According to HSE06 (partly with r2SCAN force constants) + T-matrix and Boltzmann transport, an interstitial Si atom (Si_i) in diamond (C) (charge -1, 1 unpaired electron, no free-carrier scattering, 1e20 defects/cm³) (remark: the same calculation in r2SCAN missed its lab check on dopants that give free carriers; leaves out scattering by the defect's spin or reorientation; from a small supercell, whose images affect the defect strongly) has a lattice thermal conductivity κ_L at 200 K of 1130 W/m·K, a lattice thermal conductivity κ_L at 400 K of 483 W/m·K and a lattice thermal conductivity κ_L at 600 K of 404 W/m·K. According to PBEsol (partly with r2SCAN force constants) + T-matrix and Boltzmann transport, a substitutional Pb dopant (PbGe) in Ge (neutral, 1e20 defects/cm³) (remark: the same calculation in r2SCAN missed its lab check; the host's gap nearly or wholly closes in this functional) has a lattice thermal conductivity κ_L at 200 K of 43.2 W/m·K, a lattice thermal conductivity κ_L at 400 K of 24.0 W/m·K and a lattice thermal conductivity κ_L at 600 K of 16.4 W/m·K. According to PBEsol (partly with r2SCAN force constants) + T-matrix and Boltzmann transport, an interstitial P atom (P_i) in zinc-blende SiC (charge +5, no free-carrier scattering, 1e20 defects/cm³) (remark: the same calculation in r2SCAN missed its lab check on dopants that give free carriers; the defect's scattering is probably a little low; may not be converged in the phonon mesh) has a lattice thermal conductivity κ_L at 200 K of 219 W/m·K, a lattice thermal conductivity κ_L at 400 K of 126 W/m·K and a lattice thermal conductivity κ_L at 600 K of 92.9 W/m·K. According to HSE06 (partly with r2SCAN force constants) + T-matrix and Boltzmann transport, a H dopant on an O site (HO) in monoclinic Ga2O3 (threefold (two tetrahedral Ga neighbors) O site, charge +1, no free-carrier scattering, 1e20 defects/cm³, averaged over directions) (remark: the same calculation in r2SCAN missed its lab check on dopants that give free carriers; the defect's scattering is probably a little low) has a lattice thermal conductivity κ_L at 200 K of 23.9 W/m·K, a lattice thermal conductivity κ_L at 400 K of 11.0 W/m·K and a lattice thermal conductivity κ_L at 600 K of 7.25 W/m·K. At the r2SCAN + T-matrix and Boltzmann transport level, an interstitial Cu atom (Cu_i) in aluminum arsenide AlAs (charge +1, no free-carrier scattering, 1e20 defects/cm³) (remark: this method missed its lab check on dopants that give free carriers; the defect's scattering is probably a little low) shows a lattice thermal conductivity κ_L at 200 K of 45.0 W/m·K, a lattice thermal conductivity κ_L at 400 K of 27.2 W/m·K and a lattice thermal conductivity κ_L at 600 K of 20.1 W/m·K. According to HSE06 (partly with r2SCAN force constants) + T-matrix and Boltzmann transport, a Co dopant on an In site (CoIn) in indium phosphide InP (charge -1, 3 unpaired electrons, no free-carrier scattering, 1e20 defects/cm³) (remark: the same calculation in r2SCAN missed its lab check on dopants that give free carriers; the defect's scattering is probably a little low; leaves out scattering by the defect's spin or reorientation) has a lattice thermal conductivity κ_L at 200 K of 58.8 W/m·K, a lattice thermal conductivity κ_L at 400 K of 31.4 W/m·K and a lattice thermal conductivity κ_L at 600 K of 20.7 W/m·K. According to HSE06 (partly with r2SCAN force constants) + T-matrix and Boltzmann transport, Ca on In's site in ZnInGaO4 (space group R3m) (ordered model, charge -1, no free-carrier scattering, 1e20 defects/cm³, averaged over directions) (remark: the same calculation in r2SCAN missed its lab check on dopants that give free carriers; the defect's scattering is probably a little low; the real, disordered material conducts heat much less well) has a lattice thermal conductivity κ_L at 200 K of 39.8 W/m·K, a lattice thermal conductivity κ_L at 400 K of 16.8 W/m·K and a lattice thermal conductivity κ_L at 600 K of 10.7 W/m·K. According to r2SCAN + T-matrix and Boltzmann transport, C on Al's site in α-Al2O3 (space group R-3c) (neutral, 1 unpaired electron, C relaxed off the site, 1e20 defects/cm³, averaged over directions) (remark: this method missed its lab check; leaves out scattering by the defect's spin or reorientation) has a lattice thermal conductivity κ_L at 200 K of 59.1 W/m·K, a lattice thermal conductivity κ_L at 400 K of 23.8 W/m·K and a lattice thermal conductivity κ_L at 600 K of 15.8 W/m·K.